First-principles data

| compound | symmetry | system | theory | remark | result | observed |
|---|---|---|---|---|---|---|
| lutetium and niobium co-doped HfO<sub>2</sub>, monoclinic P21/c polymorph, 12.5% and 12.5% of cation sites respectively | - | zero pressure, one Hf<sub>24</sub>Lu<sub>4</sub>Nb<sub>4</sub>O<sub>64</sub> SQS | r2SCAN meta-GGA | not checked against measurements | total energy difference with respect to the polar Pca2_1 polymorph -46.7 meV per formula unit | - |
| La-doped wurtzite AlN (16.7% of cations replaced), dopants in full columns along [0001] | - | Al<sub>40</sub>La<sub>8</sub>N<sub>48</sub> supercell, cell shape and volume relaxed to zero stress | DFT (PBEsol) | the same calculation in r2SCAN+rVV10 missed its lab check | ordinary component of the high-frequency dielectric tensor, E ⊥ c 5.64; high-frequency dielectric constant parallel to the c axis 5.56 | - |
| the reaction CH2C(C)CH* → CH2CC* + CH* on Ru(0001) | - | - | harmonic transition-state theory on optB88-vdW//rev-vdW-DF2 | the same calculation in rev-vdW-DF2 missed its lab check on barriers | log10 of the forward rate coefficient in s⁻¹ at 200 °C 5.9; log10 of the forward rate coefficient in s⁻¹ at 300 °C 7.2; log10 of the forward rate coefficient in s⁻¹ at 400 °C 8.2; base-10 logarithm of the per-site reverse rate constant in s⁻¹ at 300 °C and unit coverages 1.6 | - |
| Y<sub>2</sub>BiO<sub>2</sub> | I4/mmm, No. 139 | geometry optimized at the r²SCAN level | r2SCAN + SOC | - | ρλ along the a axis at constant λ 19.9 ×10⁻¹⁶ Ω m²; ρ₀λ product along c (constant mean free path approximation) 1920 ×10⁻¹⁶ Ω m²; resistivity × mean free path (constant MFP, based on direction-averaged conductivity) 29.7 ×10⁻¹⁶ Ω m² | - |
| a-InGaZnO<sub>4</sub> | - | O atom (bonded to 2 In and 1 Zn; 3.20 Å from the defect) at an O vacancy holding one H (charge -1; as H on metal; the missing O was bonded to 1 In, 1 Ga and 1 Zn; nearest metals In at 1.8 Å, Zn at 1.9 Å, Ga at 2.1 Å, In at 2.7 Å and In at 3.5 Å) | r2SCAN meta-GGA | such values missed their lab check; a learned potential made the glass; it may ionize in a larger cell; metals trap two of the electrons, and in HSE06 such forms are almost never as stable as charge +1 | ¹⁷O quadrupole coupling C_Q (eQV_zz/h) 4.99 MHz; electric-field-gradient (EFG) asymmetry η 0.34 | - |
| a shorted capacitor of tetragonal (P4mm) PbTiO3 (001) between Al(001) electrodes | - | 17 cation planes thick, ending in PbO, fcc Al strained to fit the film, abrupt single-domain model, at the interface that the polarization points away from | r2SCAN+rVV10 | not checked against measurements | d(outermost film cations–first electrode plane) 2.73 angstrom; buckling Δz of the first electrode plane 0.74 angstrom; Bader charge per unit area of the electrode half nearer the interface 4.95 e/nm²; mean Bader charge on the outermost oxygen atoms of the film -1.49 e; greatest out-of-plane protrusion of the film's O atoms past its interfacial cation layer 0.62 angstrom | - |
| amorphous SiO2 with 4.1 OH per nm² | - | reaction [C5H9O2]* + HfCl4 → Cl* + [C5H9O2]HfCl3 at a full inhibitor layer of pivalic acid (bound by tBuCOOH + OH* → C5H9O2* + H2O; 2.8 per nm²), 1.45 nm² cell | r2SCAN+rVV10 | one patch of a glass that a learned potential made; the slab has a lower form | Bader atomic charge of the Si atom taking part in the reaction, at the transition state 3.32 e; Bader atomic charge of the O atom taking part in the reaction, at the transition state -1.39 e; Bader atomic charge of the Hf atom taking part in the reaction, at the transition state 2.49 e; Bader atomic charge of the Cl atom taking part in the reaction, at the transition state -0.67 e | - |
| gaseous Ta(NtBu)(NEtMe)⁺ | - | doublet, rearranged, cation of: (tert-butylimido)(ethylmethylamido)tantalum | ωB97X-D3(BJ) | - | ZPE 6.511 eV | - |
| tetragonal (P42/nmc) ZrO<sub>2</sub> with Ge on 6.25% of the cation sites, the dopants occupying adjacent cation planes in turn, normal to the b axis of the polar phase | - | Zr<sub>30</sub>Ge<sub>2</sub>O<sub>64</sub> supercell, cell shape and volume relaxed to zero stress | r2SCAN meta-GGA | not checked against measurements | shortest axis of the pseudocubic unit cell 5.081 angstrom; b<sub>pc</sub> (a<sub>pc</sub> ≤ b<sub>pc</sub> ≤ c<sub>pc</sub>) 5.084 angstrom; pseudocubic long-axis length 5.201 angstrom | - |
| Ta | Im-3m | - | DFT (PBEsol) | not checked against measurements | electron-phonon coupling parameter 0.938; transport EPC constant λ<sub>tr</sub> 0.892; ω<sub>log</sub> 12.6 meV | electron–phonon coupling constant 0.65 (empirical value) |
| interstitial K in a-C:H (36 at.% H) | - | q = +1 e, Fermi level in mid-gap, arithmetic mean over the global-minimum sites of the cells | PBEsol on r2SCAN geometries | not checked against measurements; the glass is a bond-switching model; the glass settled further in some cells | solution energy referenced to bulk K -0.26 eV; dissolution energy with respect to a free K atom -1.18 eV | - |
| MoHCp adsorbed on Si-terminated Mo3Si(110) | - | - | rev-vdW-DF2 | this method missed its lab check | formation energy w.r.t. Mo(s) + CH<sub>4</sub>(g) + H<sub>2</sub>(g) 4.01 eV | - |
| gaseous AlH2(NiPr2) | - | name: (diisopropylamido)dihydridoaluminium | r2SCAN-D4//ωB97X-D3(BJ) | this method's mean absolute error is over its lab check's limit | vertical IP 7.91 eV | - |
| reaction Mo(EtCp)2* + O* → Mo(cyclo[C(CHCH3)CHCHCHCH])(EtCp)* + OH* on Mo(110) | - | - | RPBE//rev-vdW-DF2 | the barrier may be too low, as DFT didn't follow the whole path | E<sub>TS</sub> − E<sub>IS</sub>, with the reactants adsorbed separately as the initial state 2.21 eV | - |
| a-InGaZnO (In:Ga:Zn = 10:1:1) | - | In atom (bonded to 5 O at 2.10 to 2.19 Å), undefected host, quenched structure no. 1 | HSE06 on r2SCAN geometries | such values missed their lab check, which had only other elements; a learned potential made the glass | C_Q (e²qQ/h) of ¹¹⁵In 202 MHz | - |
| clean (110) surface of tungsten | - | ZrCl4 adsorbed, lateral cell area 1.13 nm², under 10 Pa of gas | transition-state theory on rev-vdW-DF2//r2SCAN+rVV10 | this method missed its lab check on desorption; the adsorbed molecule has a nearly broken bond | log10 θ<sub>eq</sub> of the intact molecule at 250 °C, neglecting reactions 0.0 | - |
| monoclinic ZrO<sub>2</sub>(-111), hydroxylated (4.5 bridging OH per nm²) | - | reaction OH* + BuPO3H2 → O2P(OH)Bu* + H2O (BuPO3H2 = butylphosphonic acid), lateral cell area 1.33 nm², under 10 Pa of gas | transition-state theory on HSE06-D3(BJ)//r2SCAN+rVV10 | r2SCAN+rVV10 missed its lab check on sticking probabilities; an upper limit; no saddle was found; with estimated vibrations | decadic logarithm of the reaction probability per incident molecule at 250 °C 0.0 | - |
| gas-phase reaction Cu(nacnac)(PH3) → Cu(nacnac) + PH3 | - | nacnac: N,N'-dimethyl-2,4-pentanediiminato | a collision-limit estimate on CCSD(T)//PBE0-D3(BJ) | not checked against measurements | upper limit of log10 k∞ (k∞ in s⁻¹) at 200 °C 5.7; upper limit of log10 k∞ (k∞ in s⁻¹) at 300 °C 7.7; upper limit of log10 k∞ (k∞ in s⁻¹) at 400 °C 9.0 | - |
| Pt2Si | I4/mmm | Pt vacancy | r2SCAN meta-GGA | this method missed its lab check on diffusion in compounds | effective formation energy at 300 °C and exact stoichiometry 1.16 eV | - |
| SiO2 on Si(001) (model 2) | - | Si atom (bonded to 3 O at 1.60 to 1.65 Å and 1 Si at 2.37 Å; bonded to the added O; 0.6 Å into the Si from the interface) at a regular Si-Si bond with added H and OH (charge 0; 0.6 Å into the Si from the interface) in a stack | PBEsol ΔSCF on HSE06 geometries | atoms' shifts narrowly missed their lab check; one small model of the interface; the frozen core made Si's shifts 12% too large in test molecules | Si 2p XPS chemical shift from the mean binding energy inside the defect-free silicon 2.10 eV; initial-state part of ΔE<sub>B</sub>(Si 2p) w.r.t. the mean E<sub>B</sub> of interior sites in the Si with the defect absent 0.99 eV; screening contribution to the Si 2p binding-energy shift with respect to the average inside the silicon without the defect 1.11 eV | - |
| hydroxylated bixbyite In2O3(111), with 3.4 bridging OH per nm², after adsorbing 1.1 HF per nm² | - | removal of one surface atom as H2O(g), 1.78 nm² cell | RPBE//r2SCAN+rVV10 | not checked against measurements; a rebuilt layer, which a real surface needn't reach; an upper bound | lowest removal energy found among the sites, with any ligands supplied by the surface 0.83 eV | - |
| adsorption layer of N(CH<sub>3</sub>)<sub>2</sub> on the (021) facet of TiSi<sub>2</sub> (C49 phase, silicon termination, cell edges a < c < b) | - | simulation cell of 1.36 nm² in the surface plane | RPBE//rev-vdW-DF2 | not checked against measurements | adlayer energy of formation normalized per adsorbate, 0.7 adsorbates per nm², reference gases CH<sub>4</sub>, NH<sub>3</sub> and H<sub>2</sub> 1.90 eV; adlayer energy of formation normalized per adsorbate, 1.5 adsorbates per nm², reference gases CH<sub>4</sub>, NH<sub>3</sub> and H<sub>2</sub> 1.95 eV; adlayer energy of formation normalized per adsorbate, 2.2 adsorbates per nm², reference gases CH<sub>4</sub>, NH<sub>3</sub> and H<sub>2</sub> 2.05 eV; adlayer energy of formation normalized per adsorbate, 2.9 adsorbates per nm², reference gases CH<sub>4</sub>, NH<sub>3</sub> and H<sub>2</sub> 2.14 eV; adlayer energy of formation normalized per adsorbate, 3.7 adsorbates per nm², reference gases CH<sub>4</sub>, NH<sub>3</sub> and H<sub>2</sub> 2.28 eV; adlayer energy of formation normalized per adsorbate, 4.4 adsorbates per nm², reference gases CH<sub>4</sub>, NH<sub>3</sub> and H<sub>2</sub> 2.43 eV | - |
| first intermediate of the wet-etch step in which aqueous HF breaks the Si-N bond of the silicon nitride cluster SiF<sub>3</sub>-NH<sub>2</sub> | - | 3 further explicit waters, etchant at 1 mol/L, associative path; at this point: adduct | ωB97M-V/SMD//B3LYP-D4 | - | Si-N Wiberg bond order (bond to the leaving group) 0.71; IAO partial charge of the central Si 2.02 e; IAO atomic charge on the departing N atom -0.99 e | - |
| hafnon (hafnium orthosilicate) | - | Vac<sub>Si</sub>, charge -2, spin 1, about C2 symmetry, nucleus: Hf with 8 O at 2.05 to 2.27 Å, 2.05 Å from the atom with the most spin, mean of 2 alike | PBEsol on HSE06 geometries | this charge is never the stable one | spin density integrated over the atom's Voronoi cell -0.001 electrons | - |
| W-site-doped 2H-WS<sub>2</sub> (P63/mmc) with an atomic ratio Nb/(W + Nb) of 4.17% (7.7×10²⁰ cm⁻³) | - | neutral dopants periodically arranged in the layered bulk, cell fixed to the undoped r2SCAN+rVV10 one, spin-orbit interaction omitted | TASK on r2SCAN+rVV10 geometries | the same calculation in HSE06 missed its lab check | m*<sub>opt</sub> along c (rigid-band model of the undoped host at the same hole density) 0.923 m_e; hole optical effective mass perpendicular to c from the rigid bands of the pristine host at equal carrier density 0.698 m_e | - |
| tetragonal P42/nmc ZrO<sub>2</sub> co-doped with Gd on 3.12% of cation sites and F on 1.56% of anion sites | - | zero pressure, one Zr<sub>31</sub>GdO<sub>63</sub>F SQS | HSE06 on r2SCAN+rVV10 geometries | not checked against measurements; 4f levels left out | ΔE<sub>HOMO</sub> relative to the polar Pca2_1 phase, aligned at the anions -0.16 eV; CBM relative to the polar Pca21 phase's CBM, anion-aligned -0.01 eV | - |
| beta-Si<sub>3</sub>N<sub>4</sub> (0001) surface, 6.0 OH/nm² + 6.0 NH/nm² | - | reaction O-H* + HfCl4 → O-HfCl3* + HCl (first ligand exchange), 1.50 nm² slab cell | r2SCAN+rVV10 | - | d(Hf-O) of the new bond, product 2.02 angstrom | - |
| SiBr on Si-terminated tetragonal MoSi<sub>2</sub>(112) | - | - | RPBE//rev-vdW-DF2 | the same calculation in rev-vdW-DF2 missed its lab check; the surface itself rearranges | E<sub>form</sub> (ref. SiH<sub>4</sub>(g), HBr(g), H<sub>2</sub>(g)) -0.68 eV | - |
| H_i near the a-HfO<sub>2</sub>/a-InGaZn<sub>4</sub>O<sub>7</sub> interface | - | 5.8 Å deep in the amorphous HfO<sub>2</sub> measured from interface #2, number of bonds: 1 to O for charge +1 e, 2 to Hf for charge -1 e | HSE06 hybrid DFT | one site in one model; its depth differs with its charge; this method missed its lab check | effective correlation energy U_eff at charge state 0 -3.94 eV | - |
| hydroxylated monoclinic HfO<sub>2</sub>(-111) surface (2.3 terminal OH/nm², 2.3 bridging OH/nm²) | - | O atom (in H2HfO2; bonded to H and Hf, and to Hf of the surface) of the adsorbed product of the step O-H* + O-Hf(OH)3* → (O)2Hf(OH)2* + H2O (earlier: HfCl4 binds at O-H and loses Cl as HCl, then H2O replaces the grafted group's Cl with OH, releasing HCl (three times)), θ = 0.76 nm⁻² | r2SCAN ΔSCF on r2SCAN+rVV10 geometries | its lab check passed, but had no case like this; the product may have lower forms | O 1s binding energy (referenced to the vacuum level of the adsorbate-free surface, calibrated to one measured line) 537.34 eV; E<sub>B</sub>(O 1s) − E<sub>B</sub>(substrate O 1s) 2.14 eV; O 1s initial-state shift vs. the substrate line 1.06 eV; O 1s core-level shift from the substrate line (final-state part only) 1.08 eV | - |
| c-boron nitride | - | P<sub>N</sub>, charge q = 0, n<sub>def</sub> = 1×10²⁰ cm⁻³ | HSE06 (partly with r2SCAN force constants) + T-matrix and Boltzmann transport | the same calculation in r2SCAN missed its lab check | k<sub>L</sub> (T = 300 K, boundary scattering length 20 nm) 59.2 W m-1 K-1; k<sub>L</sub> (T = 300 K, boundary scattering length 100 nm) 155 W m-1 K-1; k<sub>L</sub> (T = 300 K, boundary scattering length 1000 nm) 333 W m-1 K-1 | - |
| 4H-carborundum | P6<sub>3</sub>mc, No. 186 | Pd<sub>C</sub>, polytype 4H, site C_h, q = +2, N<sub>def</sub> = 1E20 cm^-3, carrier scattering excluded, direction-averaged | PBEsol (partly with r2SCAN force constants) + T-matrix and Boltzmann transport | the same calculation in r2SCAN missed its lab check on dopants that give free carriers; the defect's scattering is probably a little low; from a small supercell, whose images affect the defect strongly | relative lowering of the 300 K lattice thermal conductivity 65 %; excess thermal resistivity at 300 K 4.3 m K/kW | - |